Simulation summary

CuMnO2 [P-1, #2], +4.5% biaxial strain in the (001) plane; MACE-MPA-0 (machine-learned potential); E(ε) − E(0): 25.50 meV atom⁻¹; average of the two in-plane principal stresses (tension taken as positive): 7.039 GPa